Computed values

| Crystal | Space group | Case | Functional | Remark | Defect formation energy [eV] |
|---|---|---|---|---|---|
| ordered Hf0.8Zr0.2S0.2Se1.8 | P3m1 | neutral hydrogen at an interstitial site, 45-atom supercell, elemental reference states | r2SCAN+D3(BJ) | - | 1.23 |
| lanthanum lutetium oxide (La5LuO9) | P3m1 | neutral oxygen vacancy (site 1 of 9), 45-atom supercell, elemental reference states | DFT (PBEsol) | - | 6.47 |
| Zr2VAl3 intermetallic | R-3m | neutral zirconium-on-vanadium antisite, 24-atom supercell, elemental reference states | hybrid DFT (HSE06) | doubtful: it includes the strain energy of another functional's geometry | 0.64 |
| Sc4AgZn2Al intermetallic | R-3m | neutral aluminum vacancy, 32-atom supercell, elemental reference states | PET-OMat-S (machine-learned potential) | - | 1.82 |
| BiSb3Sn2Te8 | Cm | neutral tin-on-tellurium antisite (site 7 of 8), 42-atom supercell, elemental reference states | BEEF-vdW | doubtful: it includes the strain energy of another functional's geometry | 1.31 |
| Al3NP2 | P3m1 | neutral phosphorus vacancy (site 1 of 4), 48-atom supercell, elemental reference states | DFT (LDA) | doubtful: it includes the strain energy of another functional's geometry | 2.73 |
| LaRhSb2 | C2/m | neutral Sb interstitial, 32-atom cell, from the pure elements | DFT (r2SCAN) | - | 1.81 |
| tantalum nickel phosphide (TaNi4P2) | P42/mnm | neutral nickel vacancy, 28-atom supercell, elemental reference states | hybrid DFT (HSE06) | doubtful: it includes the strain energy of another functional's geometry | 0.91 |
| zirconium niobium nitride (Zr4NbN4) | I4/m | neutral zirconium-on-niobium antisite, 36-atom supercell, elemental reference states | r2SCAN+rVV10 | doubtful: it includes the strain energy of another functional's geometry | -0.64 |
| RhPt2 intermetallic | I4/mmm | neutral hydrogen at an interstitial site, supercell size: 27 atoms, chemical potential limit: Pt-rich | r2SCAN+D3(BJ) | - | 0.68 |
| Y2VIr3 intermetallic | R-3m | neutral vanadium vacancy, 24-atom supercell, elemental reference states | hybrid DFT (HSE06) | doubtful: it includes the strain energy of another functional's geometry | 2.40 |
| calcium carbonate (CaCO3) | P-1 | neutral carbon self-interstitial, 30-atom supercell, elemental reference states | WC | doubtful: it includes the strain energy of another functional's geometry | 4.07 |
| indium manganese vanadium fluoride (InMnVF6) | P312 | neutral manganese self-interstitial, 27-atom supercell, elemental reference states | DFT (PBEsol) | - | 2.64 |
| Mg3Cd5S6Se2 | Cm | neutral Li interstitial, 32-atom cell, from the pure elements | hybrid DFT (HSE06) | doubtful: it includes the strain energy of another functional's geometry | 0.65 |
| iridium cobalt lead oxide (IrCoPbO6) | P312 | neutral lead self-interstitial, 27-atom supercell, elemental reference states | rMS-RPBEl | doubtful: it includes the strain energy of another functional's geometry | 1.09 |
| Pt3Au intermetallic | R-3m | neutral boron at an interstitial site, supercell size: 36 atoms, chemical potential limit: Pt-rich | r2SCAN+SOC | doubtful: it includes the strain energy of another functional's geometry | -0.45 |
| AsGaIn2P2 | Pm | neutral gallium vacancy (next to 1 As and 3 P), 24-atom supercell, elemental reference states | WC | doubtful: it includes the strain energy of another functional's geometry | 3.83 |
| Pt2S3Se3Ta | P3m1 | neutral sulfur vacancy (site 2 of 3), 36-atom supercell, elemental reference states | DFT (LDA) | doubtful: it includes the strain energy of another functional's geometry | 2.49 |
| Mn2Fe4PdNi5 intermetallic | P2/m | neutral nickel vacancy (next to 6 Fe, 2 Mn, 3 Ni and 1 Pd), 24-atom supercell, elemental reference states | hybrid DFT (HSE06) | doubtful: it includes the strain energy of another functional's geometry | 1.46 |
| ordered Ba0.5Ca0.5Au5 | Pmmm | neutral gold vacancy (site 1 of 5), 24-atom supercell, elemental reference states | DFT (r2SCAN) | - | 0.54 |
| HfPtNiZn intermetallic | I-4m2 | neutral nickel-on-platinum antisite, 32-atom supercell, elemental reference states | PET-OMat-S (machine-learned potential) | - | 1.19 |
| AsB2Ir5Mg2 | P4/mbm | neutral magnesium-on-iridium antisite (14-fold site), 40-atom supercell, elemental reference states | SevenNet-0 (machine-learned potential) | - | -0.28 |
| AsP2Rb2 | Fmmm | neutral phosphorus vacancy, 30-atom supercell, elemental reference states | MS1 | doubtful: it includes the strain energy of another functional's geometry | 1.13 |
| lanthanum palladium phosphide (La2Pd5P2) | P4/mmm | neutral phosphorus self-interstitial, 36-atom supercell, elemental reference states | hybrid DFT (HSE06) | doubtful: it includes the strain energy of another functional's geometry | 0.23 |
| Ba2BiTaO6 | R-3 | neutral O interstitial, 40-atom cell, from the pure elements | DFT (PBEsol) | - | 0.63 |
| As3Ga2In4P3 | Pm | neutral indium vacancy (site 3 of 4), 24-atom supercell, elemental reference states | DFT (r2SCAN) | doubtful | 3.41 |
| Ni8In2Bi intermetallic | P4/mmm | neutral indium vacancy, 44-atom supercell, elemental reference states | r2SCAN+rVV10 | - | 2.51 |
| IrCo3Al4 intermetallic | P4/mmm | neutral iridium vacancy, 32-atom supercell, elemental reference states | DFT (PBEsol) | - | 2.00 |
| CaTi2Ga4 intermetallic | I4/mmm | neutral titanium vacancy, 28-atom supercell, elemental reference states | DFT (PBEsol) | - | 1.85 |
| Ti8Ru3Pd intermetallic | P4/mmm | neutral titanium-on-ruthenium antisite (site 1 of 2), 48-atom supercell, elemental reference states | DFT (PBEsol) | - | 2.09 |
| C3Ge2N3Zr8 | P-3m1 | neutral germanium vacancy, 48-atom supercell, elemental reference states | DFT (PBEsol) | - | 2.48 |
| La2YScO6 | Pm | neutral La vacancy (site 2 of 2), 30-atom cell, from the pure elements | DFT (PBEsol) | - | 10.80 |